Computed values

Crystal, Symmetry, Case, Method, Remark, Result
"hydroxylated α-Al2O3(0001), with 15.3 bridging OH per nm²", -, "band of the bend of OH bonded to two Al (the 2nd highest in wavenumber of 3 such; one mode per cell) at the reacting site before the step O-H* + HfBr4 → O-HfBr3* + HBr, 1.4 nm² cell", r2SCAN+rVV10, "such values missed their lab check in r2SCAN+rVV10; less sure, as it couples to atoms that were held", harmonic vibrational frequency 811 cm^-1; harmonic vibrational frequency upon H-to-D isotopic substitution 641 cm^-1
α-cristobalite SiO2(101) with 4.9 single silanols per nm², -, "O atom (in C3H9O4Si; bonded to 2 O) of the adsorbed product of the step O-SiHMe(OEt)* + O3 → O-SiMe(OEt)(OOOH)* (earlier: SiHMe(OEt)2 binds at O-H and loses OEt as EtOH), coverage 0.61 per nm²", HSE06 ΔSCF on r2SCAN+rVV10 geometries, "its lab check passed, but had no case like this; the product may have lower forms; less sure, as electrons probably drifted into a level that the hole pulls down", "E_B(O 1s) (adsorbate-free surface E_vac = 0, calibrated to one experimental line) 541.33 eV; O 1s BE shift from the substrate signal 3.38 eV"
H at an interstitial site in a-SnO2, -, 156-atom sample no. 3, HISS, a learned potential made the glass; not checked against measurements, "level depth E_C − ε(+1/-1) with each charge at its own most stable site (charge -1 limited to the hydride form) -1.12 eV; energy of the conduction band minimum relative to the (+1/-1) transition level, between each charge state's most favourable site -0.81 eV"
the gas-phase dissociative ionization e⁻ + ZrF4(CO) → ZrF4⁺ + CO + 2 e⁻, -, -, CCSD(T)//ωB97X-D3(BJ), not checked against measurements, 0 K thermochemical threshold energy 14.41 eV
amorphous Ga-Zn oxide (Ga:Zn = 2:1), -, "O atom (neighbours Ga at 1.84 Å (which has 4 O), Ga at 1.94 Å (4 O), Zn at 2.08 Å (4 O); 2.67 Å from the defect) at an O vacancy holding two H (charge +1; as H2; the missing O was bonded to 2 Ga and 2 Zn; nearest metals Ga at 2.2 Å, Ga at 2.3 Å, Zn at 2.3 Å, Zn at 2.4 Å and Zn at 3.4 Å)", LAK on r2SCAN geometries, a learned potential made the glass; this form is never the stable one in HSE06, site-projected s spin magnetisation (PAW sphere) 0.007 electrons; p-orbital spin population in the atom's PAW sphere 0.043 electrons
clean AlAs(001)-c(4×4)β surface, -, "reaction GaCl(g) → GaCl* (adsorption of a growth species), 1.28 nm² cell", RPBE//r2SCAN+rVV10, not checked against measurements; a bond of the slab itself opens, adsorption energy (negative if bound) -0.27 eV
clean (0001) surface of ruthenium, -, "band of the up-and-down vibration of H bonded to three Ru (the higher in wavenumber of 2 such; 3 modes per cell) at the reacting site after the step SiH2* → SiH* + H* (earlier: SiH4 dissociates at its bond to H, then the fragment gives H to the face), 1.0 nm² cell", PBEsol, "not checked against measurements; one H had left the Si atom beforehand, which the equation doesn't show; the product may have lower forms", IR intensity per cell with the field normal to the surface 0.6 km/mol
Zn diffusion along the coincidence interface of Rh(111) with Al-terminated α-Al2O3(0001), -, "matched at 3:1 surface cells, rotated by 30°, Al2O3 strained by -2.2% and -2.2%", r2SCAN, this method missed its lab check; an idealized interface; the cell's two interfaces act on each other across the thin layer, energy of substitutional Zn relative to the lowest-energy Zn configuration there 0.00 eV; E(Zn_Rh + V_Rh pair) − E(most stable Zn state there) 0.51 eV
amorphous oxide of In and Zn in the atomic ratio 1:5, -, "Zn atom (bonded to 4 O at 1.93 to 2.10 Å), defect-free, quenched sample 6", HSE06 on r2SCAN geometries, such values missed their lab check; a learned potential made the glass, C_Q (e²qQ/h) of ⁶⁷Zn -24.6 MHz
a-InGaZnO (In:Ga:Zn = 10:1:1), -, "O atom (neighbours In at 2.11 Å (which has 5 O), In at 2.15 Å (6 O), In at 2.23 Å (4 O), In at 2.38 Å (6 O); 1.89 Å from the defect) at an O vacancy (charge 0; the missing O was bonded to 3 In; nearest metals In at 2.1 Å, In at 2.2 Å, In at 2.8 Å, In at 3.6 Å and In at 3.6 Å)", HSE06 ΔSCF on r2SCAN geometries, not checked against measurements; a learned potential made the glass; it may ionize in a larger cell; includes a lasting rearrangement of the glass, O 1s core-level binding energy shift relative to the O average in the defect-free film 0.03 eV
A-lanthanum oxide, -, "Fe substitutional on La (Fe_La), charge +3, spin 2, about C1 symmetry, nucleus: O with 1 Fe at 1.73 Å and 3 La at 2.65 to 2.79 Å, 1.73 Å from the atom with the most spin", HSE06, "this charge is never the stable one; a lower, rearranged state exists; the sign means little, as η is near 1", C_Q(¹⁷O) -2.14 MHz; quadrupolar asymmetry parameter η_Q 0.91
InGaZnO4 (IGZO), P2/m, "F-Mg pair (F_i–Mg_Zn), with its cations ordered, net spin 2 μB at charge +1 and 1 μB at charge 0, in a metastable form at charge 0", HISS + one-dimensional multiphonon theory with HSE06 coupling, "the same atoms are lower as another defect; the spin is unsure; from an extrapolated curve; other routes probably dominate; such values missed their lab check badly, and real capture can be far faster", "σ_n (direct multiphonon, 300 K, q = +1) 4.7e-22 cm²; σ_p (direct multiphonon, 300 K, q = 0) 9.9e-17 cm²"